Calculated properties

Within r²SCAN+rVV10, a free-standing (112) slab of tetragonal (P42/nmc) ZrO2 with 16 cation layers (indexed on a 3.6 × 3.6 × 5.2 Å cell, bare) (remark: the same calculation in HSE06 missed its lab check; the k-mesh can miss a band edge) is found to have an IP (bulk VBM, average of both sides) of 7.05 eV. Within r²SCAN+rVV10, a free-standing (101) slab of tetragonal (P42/nmc) HfO2 with 2 cation layers (indexed on a 3.6 × 3.6 × 5.2 Å cell, bare) (remark: not checked against measurements; the k-mesh can miss a band edge) is found to have an E_vac − E_VBM averaged over both surfaces of 7.17 eV, an E_vac − E_CBM averaged over both faces of 2.20 eV and a computed bandgap energy (counting any surface states) of 4.97 eV. Within r²SCAN+rVV10, a free-standing (100) slab of polar orthorhombic (Pca21) Hf0.5Zr0.5O2 with 6 cation layers (polar axis c, Hf and Zr in alternate planes, with 1 × (O added as a peroxide) on each face per 26 Å² cell) (remark: not checked against measurements; the k-mesh can miss a band edge) is found to have an IP of the P+ surface of 7.12 eV, an ionization energy of the negative polar surface of 7.31 eV, an Eea (positively polarised face) of 3.13 eV, an EA of the negatively polarized surface of 3.32 eV and a computed bandgap energy (counting any surface states) of 3.99 eV. the 6-cation-layer free-standing (100) slab of NaCl-type AlN (Fm-3m) (bare) was studied in HSE06 on r²SCAN+rVV10 geometries (remark: this method missed its lab check; the k-mesh can miss a band edge), where its IP (bulk VBM, average of both sides) equals 5.25 eV. Within one-shot HSE06 on r²SCAN+rVV10 orbitals and geometries, a free-standing (10-10) film of 6 cation layers cut from wurtzite (P63mc) GaN (2×1 cell, with 1 NH3 taken up on each face per 33 Å² cell) (remark: this method missed its lab check; sensitive to the arrangement of H; the k-mesh can miss a band edge) is found to have an IP (bulk VBM, average of both sides) of 5.94 eV. Within HSE06 on r²SCAN+rVV10 geometries, the 6-cation-layer free-standing (100) slab of NaCl-type MgO (Fm-3m) (bare) (remark: this method missed its lab check; the k-mesh can miss a band edge) is found to have an IP (bulk VBM, average of both sides) of 6.07 eV. a free-standing (001) film of 3 cation layers cut from anatase (I41/amd) TiO2 (bare) was studied in HSE06 on r²SCAN+rVV10 geometries (remark: not checked against measurements; the k-mesh can miss a band edge), where its E_vac − E_VBM averaged over both surfaces equals 7.51 eV, its E_vac − E_CBM averaged over both faces equals 3.82 eV and its computed bandgap energy (counting any surface states) equals 3.69 eV. Within r²SCAN+rVV10, a (11-20) slab in vacuum with 3 cation layers cleaved from bulk wurtzite ZnO (space group P6_3mc) (bare) (remark: the same calculation in HSE06 missed its lab check; the k-mesh can miss a band edge) is found to have an IP (bulk VBM, average of both sides) of 5.91 eV.